First-principles data

r2SCAN meta-GGA run on Ca8IrPd2 (Cm) finished: plasma frequency = 2.32 eV, rms Fermi velocity = 3.39 ×10⁵ m/s, resistivity times mean free path = 33.1 ×10⁻¹⁶ Ω m², lowest plasma frequency = 2.08 eV, highest plasma frequency = 2.56 eV, resistivity times mean free path along best axis = 27.6 ×10⁻¹⁶ Ω m²
r2SCAN meta-GGA run on MoMnIr2 (P4/mmm) finished: plasma frequency = 5.89 eV, rms Fermi velocity = 5.55 ×10⁵ m/s, resistivity times mean free path = 8.75 ×10⁻¹⁶ Ω m², lowest plasma frequency = 5.81 eV, highest plasma frequency = 6.03 eV, resistivity times mean free path along best axis = 8.72 ×10⁻¹⁶ Ω m²
r2SCAN meta-GGA run on V2RhGe (P21/m) finished: plasma frequency = 3.21 eV, rms Fermi velocity = 2.69 ×10⁵ m/s, resistivity times mean free path = 14.5 ×10⁻¹⁶ Ω m², lowest plasma frequency = 2.77 eV, highest plasma frequency = 3.63 eV, resistivity times mean free path along best axis = 12.6 ×10⁻¹⁶ Ω m²
r2SCAN meta-GGA run on VW2Mo5 (I4/mmm) finished: plasma frequency = 7.59 eV, rms Fermi velocity = 8.69 ×10⁵ m/s, resistivity times mean free path = 7.79 ×10⁻¹⁶ Ω m², lowest plasma frequency = 7.59 eV, highest plasma frequency = 7.61 eV, resistivity times mean free path along best axis = 7.77 ×10⁻¹⁶ Ω m²
r2SCAN meta-GGA run on ZrPt9Ga2 (P4/mmm) finished: plasma frequency = 3.48 eV, rms Fermi velocity = 3.45 ×10⁵ m/s, resistivity times mean free path = 15.5 ×10⁻¹⁶ Ω m², lowest plasma frequency = 3.35 eV, highest plasma frequency = 3.54 eV, resistivity times mean free path along best axis = 14.7 ×10⁻¹⁶ Ω m²
r2SCAN meta-GGA run on La3Hf (I4/mmm) finished: plasma frequency = 3.99 eV, rms Fermi velocity = 4.05 ×10⁵ m/s, resistivity times mean free path = 13.1 ×10⁻¹⁶ Ω m², lowest plasma frequency = 3.99 eV, highest plasma frequency = 4.00 eV, resistivity times mean free path along best axis = 13.0 ×10⁻¹⁶ Ω m²
r2SCAN meta-GGA run on Ca2Pt3CuGe4 (P-4m2) finished: plasma frequency = 4.79 eV, rms Fermi velocity = 6.33 ×10⁵ m/s, resistivity times mean free path = 14.1 ×10⁻¹⁶ Ω m², lowest plasma frequency = 2.75 eV, highest plasma frequency = 5.53 eV, resistivity times mean free path along best axis = 10.5 ×10⁻¹⁶ Ω m²
r2SCAN meta-GGA run on Y3PdSn3Ge2 (P-62m) finished: plasma frequency = 3.77 eV, rms Fermi velocity = 4.83 ×10⁵ m/s, resistivity times mean free path = 18.3 ×10⁻¹⁶ Ω m², lowest plasma frequency = 2.79 eV, highest plasma frequency = 4.18 eV, resistivity times mean free path along best axis = 15.3 ×10⁻¹⁶ Ω m²
r2SCAN+rVV10 run on Ba2AuHfSe5 (Cmc2_1) finished: plasma frequency = 1.39 eV, rms Fermi velocity = 3.35 ×10⁵ m/s, resistivity times mean free path = 90.8 ×10⁻¹⁶ Ω m², lowest plasma frequency = 0.34 eV, highest plasma frequency = 2.25 eV, resistivity times mean free path along best axis = 37.6 ×10⁻¹⁶ Ω m²
r2SCAN meta-GGA run on ScCo3Ru3P4 (P-6m2) finished: plasma frequency = 1.65 eV, rms Fermi velocity = 1.71 ×10⁵ m/s, resistivity times mean free path = 33.4 ×10⁻¹⁶ Ω m², lowest plasma frequency = 1.21 eV, highest plasma frequency = 2.29 eV, resistivity times mean free path along best axis = 17.6 ×10⁻¹⁶ Ω m²
r2SCAN meta-GGA run on ZrPdGa2 (Cmcm) finished: plasma frequency = 4.05 eV, rms Fermi velocity = 4.63 ×10⁵ m/s, resistivity times mean free path = 17.8 ×10⁻¹⁶ Ω m², lowest plasma frequency = 3.26 eV, highest plasma frequency = 4.53 eV, resistivity times mean free path along best axis = 14.0 ×10⁻¹⁶ Ω m²
r2SCAN meta-GGA run on Y2IrGa (P4/mmm) finished: plasma frequency = 4.89 eV, rms Fermi velocity = 6.77 ×10⁵ m/s, resistivity times mean free path = 14.3 ×10⁻¹⁶ Ω m², lowest plasma frequency = 4.87 eV, highest plasma frequency = 4.93 eV, resistivity times mean free path along best axis = 13.6 ×10⁻¹⁶ Ω m²
r2SCAN meta-GGA run on Y5Sc (P-62m) finished: plasma frequency = 2.54 eV, rms Fermi velocity = 3.30 ×10⁵ m/s, resistivity times mean free path = 26.4 ×10⁻¹⁶ Ω m², lowest plasma frequency = 2.00 eV, highest plasma frequency = 3.37 eV, resistivity times mean free path along best axis = 15.4 ×10⁻¹⁶ Ω m²
r2SCAN meta-GGA run on ErPdAl (Pnma) finished: plasma frequency = 3.70 eV, rms Fermi velocity = 5.04 ×10⁵ m/s, resistivity times mean free path = 19.3 ×10⁻¹⁶ Ω m², lowest plasma frequency = 2.92 eV, highest plasma frequency = 4.22 eV, resistivity times mean free path along best axis = 15.5 ×10⁻¹⁶ Ω m²
r2SCAN meta-GGA run on Mg4PtAg (C2/m) finished: plasma frequency = 6.48 eV, rms Fermi velocity = 10.1 ×10⁵ m/s, resistivity times mean free path = 12.3 ×10⁻¹⁶ Ω m², lowest plasma frequency = 5.79 eV, highest plasma frequency = 7.11 eV, resistivity times mean free path along best axis = 10.8 ×10⁻¹⁶ Ω m²
r2SCAN meta-GGA run on ZrAuAl (P-62m) finished: plasma frequency = 1.06 eV, rms Fermi velocity = 1.68 ×10⁵ m/s, resistivity times mean free path = 88.5 ×10⁻¹⁶ Ω m², lowest plasma frequency = 0.91 eV, highest plasma frequency = 1.31 eV, resistivity times mean free path along best axis = 64.8 ×10⁻¹⁶ Ω m²
r2SCAN meta-GGA run on Ti2TaRh3 (P2/m) finished: plasma frequency = 3.81 eV, rms Fermi velocity = 3.13 ×10⁵ m/s, resistivity times mean free path = 11.9 ×10⁻¹⁶ Ω m², lowest plasma frequency = 3.19 eV, highest plasma frequency = 4.43 eV, resistivity times mean free path along best axis = 9.19 ×10⁻¹⁶ Ω m²
r2SCAN meta-GGA run on Ba2Mn5Ge4 (C2/m) finished: plasma frequency = 1.81 eV, rms Fermi velocity = 2.74 ×10⁵ m/s, resistivity times mean free path = 47.2 ×10⁻¹⁶ Ω m², lowest plasma frequency = 0.86 eV, highest plasma frequency = 2.31 eV, resistivity times mean free path along best axis = 28.9 ×10⁻¹⁶ Ω m²
r2SCAN+rVV10 run on RhCuSb6 (C2/m) finished: plasma frequency = 3.11 eV, rms Fermi velocity = 4.91 ×10⁵ m/s, resistivity times mean free path = 26.9 ×10⁻¹⁶ Ω m², lowest plasma frequency = 2.80 eV, highest plasma frequency = 3.33 eV, resistivity times mean free path along best axis = 23.4 ×10⁻¹⁶ Ω m²
r2SCAN meta-GGA run on Cu3TiTe2S2 (Cmm2) finished: plasma frequency = 2.21 eV, rms Fermi velocity = 3.02 ×10⁵ m/s, resistivity times mean free path = 32.2 ×10⁻¹⁶ Ω m², lowest plasma frequency = 1.12 eV, highest plasma frequency = 3.44 eV, resistivity times mean free path along best axis = 14.2 ×10⁻¹⁶ Ω m²
r2SCAN+rVV10 run on ZrNbSe4 (P2/m) finished: plasma frequency = 3.20 eV, rms Fermi velocity = 4.80 ×10⁵ m/s, resistivity times mean free path = 23.5 ×10⁻¹⁶ Ω m², lowest plasma frequency = 1.17 eV, highest plasma frequency = 4.06 eV, resistivity times mean free path along best axis = 15.1 ×10⁻¹⁶ Ω m²
r2SCAN meta-GGA run on HfRh2P2 (P-3m1) finished: plasma frequency = 4.70 eV, rms Fermi velocity = 5.81 ×10⁵ m/s, resistivity times mean free path = 14.1 ×10⁻¹⁶ Ω m², lowest plasma frequency = 4.56 eV, highest plasma frequency = 4.97 eV, resistivity times mean free path along best axis = 12.8 ×10⁻¹⁶ Ω m²
r2SCAN meta-GGA run on Zr4PtZn3 (Pmm2) finished: plasma frequency = 3.07 eV, rms Fermi velocity = 3.07 ×10⁵ m/s, resistivity times mean free path = 17.0 ×10⁻¹⁶ Ω m², lowest plasma frequency = 1.79 eV, highest plasma frequency = 3.86 eV, resistivity times mean free path along best axis = 11.7 ×10⁻¹⁶ Ω m²
r2SCAN meta-GGA run on CuFe3Cr8S16 (P-4m2) finished: plasma frequency = 0.60 eV, rms Fermi velocity = 0.80 ×10⁵ m/s, resistivity times mean free path = 124 ×10⁻¹⁶ Ω m², lowest plasma frequency = 0.52 eV, highest plasma frequency = 0.74 eV, resistivity times mean free path along best axis = 85.8 ×10⁻¹⁶ Ω m²
r2SCAN meta-GGA run on La5Al2Sn (I4/mcm) finished: plasma frequency = 1.74 eV, rms Fermi velocity = 2.24 ×10⁵ m/s, resistivity times mean free path = 39.1 ×10⁻¹⁶ Ω m², lowest plasma frequency = 1.68 eV, highest plasma frequency = 1.84 eV, resistivity times mean free path along best axis = 35.4 ×10⁻¹⁶ Ω m²
r2SCAN meta-GGA run on Th2BeSiC (P2_1/m) finished: plasma frequency = 2.33 eV, rms Fermi velocity = 3.52 ×10⁵ m/s, resistivity times mean free path = 33.8 ×10⁻¹⁶ Ω m², lowest plasma frequency = 2.27 eV, highest plasma frequency = 2.40 eV, resistivity times mean free path along best axis = 31.1 ×10⁻¹⁶ Ω m²
r2SCAN meta-GGA run on CaZr2S4 (Cmcm) finished: plasma frequency = 2.32 eV, rms Fermi velocity = 3.51 ×10⁵ m/s, resistivity times mean free path = 34.7 ×10⁻¹⁶ Ω m², lowest plasma frequency = 1.46 eV, highest plasma frequency = 3.24 eV, resistivity times mean free path along best axis = 20.4 ×10⁻¹⁶ Ω m²
r2SCAN meta-GGA run on Pd2ZnSi (Cmcm) finished: plasma frequency = 4.74 eV, rms Fermi velocity = 7.56 ×10⁵ m/s, resistivity times mean free path = 17.4 ×10⁻¹⁶ Ω m², lowest plasma frequency = 4.19 eV, highest plasma frequency = 5.05 eV, resistivity times mean free path along best axis = 15.3 ×10⁻¹⁶ Ω m²
r2SCAN+rVV10 run on IrS2 (P-1) finished: plasma frequency = 0.26 eV, rms Fermi velocity = 1.69 ×10⁵ m/s, lowest plasma frequency = 0.16 eV, highest plasma frequency = 0.31 eV
r2SCAN meta-GGA run on MgIn3Sn2 (Cmmm) finished: plasma frequency = 8.20 eV, rms Fermi velocity = 12.5 ×10⁵ m/s, resistivity times mean free path = 9.57 ×10⁻¹⁶ Ω m², lowest plasma frequency = 7.87 eV, highest plasma frequency = 8.66 eV, resistivity times mean free path along best axis = 8.80 ×10⁻¹⁶ Ω m²
r2SCAN meta-GGA run on Y3ScNi8 (R3m) finished: plasma frequency = 2.77 eV, rms Fermi velocity = 3.15 ×10⁵ m/s, resistivity times mean free path = 21.9 ×10⁻¹⁶ Ω m², lowest plasma frequency = 2.75 eV, highest plasma frequency = 2.78 eV, resistivity times mean free path along best axis = 21.7 ×10⁻¹⁶ Ω m²
r2SCAN meta-GGA run on CaAlAs (Cmcm) finished: plasma frequency = 0.99 eV, rms Fermi velocity = 3.90 ×10⁵ m/s, resistivity times mean free path = 213 ×10⁻¹⁶ Ω m², lowest plasma frequency = 0.62 eV, highest plasma frequency = 1.44 eV, resistivity times mean free path along best axis = 106 ×10⁻¹⁶ Ω m²